Relaxed structures from a DFT study of O on P's site at the P core of the 30° Shockley partial in GaP (F-43m)

They can include metastable forms and reference structures, such as a clean host or a free molecule. Learned potentials proposed many of the starting structures, and made any amorphous part.

The defect in the dipole's cell (Ga288OP287, net moment 1 μB), relaxed in r2SCAN:
576
Lattice="20.6184 -18.908 0.9328 19.5518 18.908 -0.8187 0 0 15.4207" pbc="T T T"
P 12.014 9.043 -0.345
Ga 27.611 9.827 -0.268
P 16.536 5.904 -0.177
Ga 25.438 6.671 -0.194
P 18.736 9.035 -0.155
P 25.402 9.028 -0.195
Ga 14.258 9.824 -0.224
P 14.284 12.191 -0.198
Ga 23.288 3.528 -0.092
Ga 16.607 3.551 -0.115
P 23.221 5.886 -0.144
Ga 18.767 6.678 -0.144
Ga 20.963 9.813 -0.148
P 20.959 12.172 -0.113
Ga 16.526 12.972 -0.124
Ga 23.178 12.951 -0.139
P 23.208 15.309 -0.068
Ga 14.657 0.422 0.041
Ga 21.183 0.383 0.041
P 16.594 15.334 -0.04
Ga 18.837 16.133 -0.014
P 12.504 -0.396 0.123
Ga 25.829 -2.747 0.227
P 30.428 -3.448 0.388
Ga 10.179 -5.851 0.508
Ga 30.408 -5.836 0.48
P 8.019 -6.744 0.587
O 9.809 -3.942 0.588
Ga 5.863 -2.822 0.689
Ga 32.696 -2.698 0.827
P 5.928 -0.443 0.833
Ga 3.781 0.413 0.934
P 39.648 -0.407 1.063
Ga 37.443 0.399 1.12
P 32.871 -0.35 1.229
P 4.072 2.762 1.156
Ga 6.348 3.51 1.219
P 6.393 5.88 1.318
Ga 33.163 3.616 1.442
P 33.195 5.969 1.477
Ga 8.641 6.654 1.498
P 9.27 -0.719 1.617
P 10.981 2.675 1.624
P 30.954 2.892 1.61
Ga 28.758 6.736 1.614
P 28.735 9.083 1.636
Ga 10.893 9.858 1.557
Ga 13.211 3.521 1.728
P 13.158 5.885 1.656
P 26.559 5.904 1.725
Ga 15.397 6.675 1.737
P 15.382 9.038 1.717
Ga 24.288 9.799 1.743
P 17.723 2.746 1.836
P 24.408 2.746 1.839
Ga 19.948 3.527 1.848
Ga 26.617 3.541 1.777
P 19.881 5.885 1.792
Ga 22.104 6.664 1.785
P 22.069 9.022 1.777
Ga 17.618 9.82 1.771
P 17.632 12.182 1.806
P 24.263 12.153 1.779
Ga 19.862 12.968 1.826
P 28.89 -0.389 1.882
Ga 24.538 0.387 1.935
P 19.919 15.329 1.907
Ga 22.147 16.125 1.891
P 15.65 -0.395 2.024
P 22.325 -0.405 1.969
Ga 11.323 0.35 1.993
Ga 17.863 0.39 1.986
P 18.014 -16.139 2.121
Ga 20.238 -15.345 2.089
P 13.49 -3.537 2.132
P 20.232 -3.544 2.1
Ga 15.726 -2.754 2.09
Ga 22.458 -2.762 2.105
P 20.297 -12.983 2.164
Ga 15.861 -12.174 2.221
Ga 22.529 -12.201 2.174
P 15.863 -9.817 2.242
P 22.55 -9.838 2.2
Ga 24.787 -9.059 2.243
Ga 18.085 -9.04 2.199
P 18.062 -6.682 2.18
P 24.779 -6.695 2.216
Ga 13.591 -5.889 2.241
Ga 20.288 -5.903 2.166
P 26.975 -3.538 2.196
Ga 9.179 -3.043 2.196
Ga 29.207 -2.709 2.238
Ga 30.943 0.633 2.241
Ga 11.39 -9.015 2.349
Ga 27.015 -5.9 2.287
P 29.28 -9.871 2.39
P 31.533 -6.668 2.442
P 11.361 -6.639 2.372
Ga 6.915 -5.984 2.53
P 6.947 -3.639 2.573
Ga 7.25 0.328 2.64
Ga 33.785 -5.909 2.652
P 33.841 -3.546 2.736
Ga 36.107 -2.773 2.829
P 2.741 -0.414 2.864
Ga 0.542 0.402 2.92
P 36.341 -0.413 3.03
Ga 34.147 0.37 3.126
P 7.517 2.667 3.133
P 34.248 2.763 3.326
Ga 32.087 6.751 3.417
Ga 9.784 3.435 3.477
Ga 29.887 3.701 3.549
P 9.776 5.827 3.457
P 29.856 6.026 3.541
P 12.014 9.041 3.511
Ga 12.012 6.661 3.559
Ga 14.255 9.829 3.633
Ga 27.623 9.831 3.585
P 14.349 2.739 3.699
P 27.729 2.759 3.697
Ga 16.588 3.527 3.745
P 16.525 5.887 3.68
P 23.227 5.887 3.71
Ga 18.759 6.67 3.713
Ga 25.444 6.677 3.659
P 18.735 9.031 3.7
P 25.41 9.034 3.659
Ga 20.963 9.814 3.709
P 14.276 12.197 3.661
P 20.968 12.177 3.744
Ga 16.518 12.973 3.737
Ga 23.19 12.963 3.723
Ga 27.804 0.375 3.826
P 21.075 2.741 3.784
Ga 23.29 3.527 3.761
P 16.577 15.335 3.827
P 23.254 15.328 3.789
Ga 18.817 16.132 3.848
P 19.003 -0.403 3.904
P 25.608 -0.406 3.902
Ga 14.477 0.39 3.927
Ga 21.211 0.384 3.887
P 21.338 -16.139 4.011
Ga 23.579 -15.347 4.021
P 16.87 -3.543 4.023
Ga 19.095 -2.761 4.008
P 12.237 -0.425 4.04
Ga 16.905 -15.343 4.065
P 16.959 -12.978 4.132
P 23.644 -12.986 4.104
Ga 19.183 -12.193 4.098
P 19.196 -9.831 4.124
Ga 21.426 -9.051 4.123
P 21.409 -6.69 4.102
Ga 16.939 -5.899 4.103
Ga 23.642 -5.912 4.128
P 23.588 -3.552 4.055
Ga 12.428 -2.78 4.097
Ga 25.818 -2.757 4.089
Ga 25.889 -12.213 4.166
P 12.524 -9.805 4.249
P 25.918 -9.843 4.184
Ga 14.746 -9.035 4.175
P 14.718 -6.679 4.155
P 28.172 -6.67 4.24
P 30.444 -3.444 4.238
Ga 28.16 -9.05 4.29
Ga 10.254 -5.913 4.338
Ga 30.413 -5.833 4.332
P 10.216 -3.539 4.276
P 8.05 -6.726 4.435
Ga 5.934 -2.8 4.553
P 6.192 -0.437 4.644
Ga 32.735 -2.728 4.67
Ga 31.012 0.629 4.723
Ga 3.945 0.39 4.754
P 39.584 -0.407 4.935
Ga 37.383 0.403 5.004
P 4.096 2.752 5.001
P 33.063 -0.406 5.075
Ga 6.358 3.512 5.055
P 6.4 5.883 5.159
Ga 33.183 3.625 5.274
P 33.199 5.976 5.327
Ga 8.645 6.657 5.345
P 30.99 2.876 5.426
Ga 10.893 9.862 5.411
P 10.946 2.669 5.504
P 13.15 5.875 5.516
Ga 28.751 6.737 5.494
P 28.737 9.08 5.5
Ga 13.195 3.506 5.595
Ga 26.607 3.542 5.613
P 19.884 5.886 5.645
P 26.553 5.903 5.581
Ga 15.392 6.668 5.592
Ga 22.108 6.666 5.637
P 15.38 9.033 5.57
P 22.074 9.024 5.631
Ga 17.617 9.816 5.625
Ga 24.294 9.802 5.597
P 24.283 12.158 5.634
P 29.068 -0.34 5.727
P 17.729 2.746 5.688
P 24.399 2.744 5.695
Ga 19.952 3.528 5.7
P 17.634 12.179 5.659
Ga 19.865 12.968 5.679
Ga 22.155 16.133 5.735
P 15.674 -0.406 5.823
P 22.302 -0.409 5.84
Ga 17.878 0.39 5.807
Ga 24.505 0.384 5.815
P 19.928 15.33 5.754
Ga 20.226 -15.341 5.947
P 17.998 -16.136 5.981
P 20.291 -12.98 6.02
Ga 22.524 -12.194 6.03
P 18.055 -6.681 6.035
Ga 20.282 -5.904 6.021
P 13.564 -3.565 6.013
P 20.219 -3.546 5.952
P 26.998 -3.521 6.047
Ga 15.771 -2.764 5.953
Ga 22.447 -2.766 5.959
Ga 11.178 0.361 6.043
Ga 15.864 -12.17 6.073
P 15.859 -9.813 6.096
P 22.549 -9.832 6.054
Ga 24.788 -9.053 6.099
Ga 18.082 -9.039 6.054
P 24.785 -6.687 6.07
Ga 13.61 -5.921 6.096
Ga 27.024 -5.888 6.14
Ga 29.236 -2.677 6.086
P 29.281 -9.869 6.242
Ga 11.413 -9.075 6.201
P 11.403 -6.73 6.206
P 31.53 -6.665 6.299
Ga 6.945 -5.981 6.388
Ga 9.155 -2.897 6.36
Ga 33.78 -5.905 6.518
P 6.951 -3.635 6.466
P 33.829 -3.541 6.616
Ga 36.091 -2.76 6.698
P 2.771 -0.404 6.657
Ga 0.566 0.403 6.728
Ga 7.089 0.4 6.694
P 36.27 -0.394 6.928
Ga 34.059 0.434 7.05
P 7.467 2.73 7.014
P 9.161 -0.606 7.065
P 34.232 2.803 7.195
Ga 9.76 3.462 7.346
P 9.768 5.845 7.315
Ga 32.086 6.734 7.283
Ga 29.894 3.595 7.384
P 29.872 5.954 7.388
Ga 12.01 6.667 7.415
P 12.014 9.046 7.365
Ga 27.618 9.827 7.441
P 27.711 2.773 7.543
P 16.534 5.897 7.534
Ga 25.439 6.67 7.516
P 25.408 9.027 7.514
Ga 14.259 9.826 7.487
P 14.284 12.193 7.513
Ga 27.882 0.42 7.619
P 14.376 2.742 7.551
P 21.071 2.74 7.642
Ga 16.6 3.54 7.597
Ga 23.288 3.527 7.618
P 23.221 5.886 7.567
Ga 18.765 6.675 7.567
P 18.737 9.034 7.555
Ga 20.965 9.814 7.563
P 20.967 12.175 7.599
Ga 16.526 12.974 7.587
Ga 23.189 12.956 7.574
P 23.223 15.316 7.649
P 25.668 -0.395 7.728
P 16.598 15.336 7.673
Ga 18.843 16.135 7.703
P 12.476 -0.442 7.846
P 18.967 -0.401 7.767
Ga 14.631 0.397 7.756
Ga 21.182 0.382 7.751
P 21.344 -16.139 7.856
Ga 16.903 -15.336 7.929
Ga 23.584 -15.347 7.865
P 16.88 -3.543 7.895
P 23.597 -3.547 7.903
Ga 19.099 -2.758 7.87
Ga 25.828 -2.749 7.934
P 16.956 -12.972 7.991
P 23.646 -12.986 7.951
Ga 19.181 -12.191 7.956
Ga 25.892 -12.218 8.014
P 19.196 -9.829 7.979
P 25.918 -9.847 8.037
Ga 14.743 -9.044 8.038
Ga 21.426 -9.049 7.979
P 14.719 -6.687 8.026
P 21.411 -6.688 7.956
Ga 16.938 -5.902 7.965
Ga 23.645 -5.908 7.981
Ga 12.493 -2.809 7.966
P 12.522 -9.819 8.129
Ga 28.159 -9.053 8.144
P 28.168 -6.673 8.096
P 30.428 -3.447 8.098
Ga 10.31 -6.054 8.174
Ga 30.407 -5.834 8.19
P 10.345 -3.74 8.174
P 8.067 -6.741 8.29
Ga 5.877 -2.794 8.415
Ga 32.696 -2.696 8.537
P 5.914 -0.417 8.544
Ga 3.766 0.419 8.646
P 39.649 -0.405 8.776
Ga 37.444 0.401 8.831
P 32.871 -0.348 8.94
P 4.063 2.769 8.867
Ga 6.332 3.537 8.931
P 6.388 5.899 9.029
Ga 33.162 3.622 9.159
P 33.191 5.976 9.202
Ga 8.641 6.66 9.208
P 9.224 -0.612 9.333
P 10.99 2.696 9.333
P 30.953 2.894 9.322
Ga 28.757 6.732 9.324
P 28.74 9.077 9.348
Ga 10.893 9.861 9.267
Ga 13.216 3.532 9.439
P 13.163 5.893 9.366
P 26.559 5.901 9.435
Ga 15.401 6.68 9.447
P 15.385 9.042 9.427
P 17.726 2.747 9.547
P 24.408 2.746 9.549
Ga 26.617 3.539 9.487
P 19.884 5.888 9.502
Ga 22.108 6.67 9.495
P 22.077 9.029 9.486
Ga 17.621 9.823 9.48
Ga 24.298 9.809 9.451
P 17.635 12.185 9.516
P 24.294 12.167 9.483
Ga 19.866 12.971 9.536
P 28.891 -0.389 9.593
Ga 24.539 0.387 9.644
Ga 19.95 3.53 9.558
P 19.935 15.332 9.622
Ga 22.169 16.127 9.613
P 15.655 -0.399 9.735
P 22.327 -0.406 9.678
Ga 11.312 0.373 9.701
Ga 17.866 0.392 9.695
P 18.012 -16.137 9.831
Ga 20.237 -15.343 9.8
P 20.239 -3.545 9.802
Ga 15.78 -2.757 9.826
Ga 22.462 -2.763 9.811
P 20.296 -12.982 9.873
Ga 15.859 -12.172 9.935
Ga 22.529 -12.2 9.885
P 22.549 -9.838 9.909
Ga 18.083 -9.041 9.912
P 18.061 -6.683 9.893
P 24.778 -6.695 9.926
Ga 20.287 -5.904 9.876
P 13.575 -3.561 9.907
P 26.974 -3.538 9.905
Ga 29.206 -2.708 9.948
P 15.859 -9.816 9.958
Ga 24.787 -9.06 9.954
Ga 13.61 -5.918 9.968
Ga 27.014 -5.9 9.996
Ga 30.943 0.634 9.953
P 29.28 -9.867 10.1
Ga 11.414 -9.067 10.09
P 11.402 -6.72 10.119
Ga 9.207 -2.895 10.067
P 31.532 -6.666 10.152
Ga 6.958 -5.968 10.233
P 6.991 -3.617 10.288
Ga 7.228 0.382 10.347
Ga 33.784 -5.907 10.363
P 33.84 -3.544 10.446
Ga 36.106 -2.772 10.539
P 2.744 -0.411 10.582
Ga 0.544 0.402 10.634
P 36.341 -0.412 10.741
Ga 34.147 0.371 10.838
P 7.505 2.702 10.844
P 34.249 2.764 11.039
Ga 9.782 3.443 11.185
P 9.776 5.833 11.167
Ga 32.086 6.761 11.154
P 12.014 9.044 11.221
Ga 29.888 3.704 11.261
P 29.856 6.029 11.255
Ga 12.013 6.665 11.268
Ga 14.256 9.83 11.342
Ga 27.628 9.837 11.292
P 14.353 2.742 11.407
P 27.73 2.761 11.409
P 16.528 5.891 11.39
P 23.23 5.89 11.42
Ga 18.761 6.673 11.422
Ga 25.447 6.681 11.368
P 18.739 9.034 11.409
P 25.414 9.038 11.368
Ga 20.968 9.818 11.417
P 14.276 12.198 11.37
P 20.977 12.181 11.45
Ga 16.519 12.974 11.445
Ga 23.201 12.968 11.424
Ga 27.804 0.376 11.537
P 21.079 2.745 11.494
Ga 16.591 3.531 11.455
Ga 23.293 3.531 11.471
P 16.578 15.336 11.535
P 23.294 15.331 11.51
P 19.011 -0.4 11.612
P 25.608 -0.405 11.612
Ga 14.48 0.391 11.633
Ga 21.217 0.388 11.596
Ga 18.818 16.131 11.556
P 21.338 -16.139 11.722
Ga 23.578 -15.346 11.736
P 16.917 -3.544 11.743
Ga 19.127 -2.758 11.721
P 12.24 -0.427 11.739
Ga 16.905 -15.342 11.777
P 16.96 -12.977 11.844
P 23.643 -12.985 11.816
Ga 19.183 -12.193 11.81
P 19.197 -9.831 11.835
Ga 21.426 -9.05 11.834
P 21.41 -6.69 11.813
Ga 16.947 -5.901 11.823
Ga 23.643 -5.912 11.839
P 23.589 -3.552 11.765
Ga 12.454 -2.784 11.829
Ga 25.819 -2.756 11.8
Ga 25.888 -12.21 11.883
P 25.917 -9.841 11.897
Ga 14.749 -9.036 11.899
P 14.725 -6.683 11.89
P 30.442 -3.444 11.948
P 12.523 -9.792 12.014
Ga 28.16 -9.049 12.002
P 28.171 -6.67 11.951
Ga 10.262 -5.897 12.034
Ga 30.412 -5.832 12.043
P 8.06 -6.72 12.148
P 10.245 -3.526 12.119
Ga 5.992 -2.804 12.281
Ga 32.733 -2.729 12.38
P 6.208 -0.437 12.353
Ga 31.011 0.63 12.435
Ga 3.957 0.387 12.472
P 39.586 -0.407 12.648
Ga 37.384 0.402 12.715
P 4.099 2.751 12.713
P 33.062 -0.407 12.785
Ga 6.361 3.509 12.779
P 6.401 5.88 12.877
Ga 33.184 3.622 12.989
P 33.204 5.973 13.049
P 30.99 2.877 13.138
Ga 8.646 6.656 13.058
Ga 10.893 9.861 13.122
P 10.943 2.664 13.21
P 13.149 5.875 13.224
Ga 28.756 6.75 13.205
P 28.737 9.098 13.214
Ga 13.194 3.506 13.301
Ga 26.609 3.548 13.324
P 26.558 5.912 13.292
Ga 15.392 6.669 13.301
Ga 22.109 6.668 13.347
P 15.38 9.034 13.279
P 22.073 9.025 13.341
Ga 17.618 9.817 13.333
Ga 24.293 9.801 13.305
P 24.272 12.155 13.34
P 29.067 -0.339 13.438
P 24.402 2.748 13.405
P 17.734 2.753 13.398
Ga 19.957 3.532 13.41
P 19.886 5.889 13.356
P 17.635 12.179 13.366
Ga 19.866 12.968 13.384
Ga 22.158 16.129 13.437
P 15.686 -0.395 13.529
Ga 17.888 0.398 13.513
Ga 24.507 0.388 13.526
P 19.929 15.33 13.46
P 22.305 -0.406 13.55
P 18 -16.137 13.691
Ga 20.228 -15.342 13.659
P 20.293 -12.981 13.731
Ga 22.525 -12.194 13.742
Ga 20.288 -5.903 13.735
P 13.617 -3.545 13.717
P 20.231 -3.544 13.671
Ga 15.812 -2.75 13.66
Ga 22.455 -2.763 13.674
Ga 11.193 0.358 13.745
Ga 15.867 -12.17 13.788
P 15.865 -9.814 13.815
P 22.551 -9.832 13.766
Ga 24.789 -9.052 13.812
Ga 18.087 -9.04 13.769
P 18.063 -6.681 13.752
P 24.786 -6.687 13.782
Ga 13.605 -5.893 13.818
P 26.997 -3.52 13.758
Ga 29.235 -2.677 13.797
Ga 27.025 -5.887 13.851
P 29.281 -9.87 13.953
Ga 11.391 -8.988 13.952
P 31.53 -6.666 14.009
P 11.358 -6.604 13.984
Ga 6.927 -5.981 14.095
Ga 33.78 -5.906 14.228
P 7.021 -3.643 14.204
P 33.828 -3.542 14.325
Ga 9.305 -3.027 14.329
Ga 36.09 -2.762 14.406
P 2.777 -0.408 14.369
Ga 7.129 0.344 14.407
Ga 0.571 0.401 14.44
P 36.271 -0.397 14.638
P 7.484 2.691 14.723
P 9.212 -0.691 14.798
Ga 34.06 0.428 14.759
P 34.236 2.796 14.904
P 9.768 5.838 15.026
Ga 32.082 6.749 14.991
Ga 9.763 3.453 15.057
Ga 29.894 3.599 15.094
P 29.872 5.96 15.099
Ga 12.009 6.664 15.125
Ga 27.882 0.422 15.33
P 14.383 2.761 15.257
P 27.711 2.777 15.253
P 25.668 -0.393 15.439
P 21.072 2.741 15.352
P 18.968 -0.398 15.477
P 21.347 -16.14 15.568
Ga 23.588 -15.351 15.578
Ga 16.905 -15.339 15.639
P 16.884 -3.538 15.611
P 23.598 -3.545 15.619
Ga 12.423 -2.755 15.569
Ga 19.102 -2.755 15.586
P 16.961 -12.975 15.702
P 23.648 -12.989 15.663
Ga 19.184 -12.192 15.667
Ga 25.895 -12.222 15.73
P 19.201 -9.83 15.691
P 25.919 -9.85 15.75
Ga 14.744 -9.034 15.75
Ga 21.429 -9.049 15.69
P 14.716 -6.677 15.737
P 21.415 -6.688 15.668
Ga 16.938 -5.897 15.675
Ga 23.648 -5.906 15.693
P 12.518 -9.796 15.839
P 28.169 -6.674 15.807
Ga 28.16 -9.054 15.855
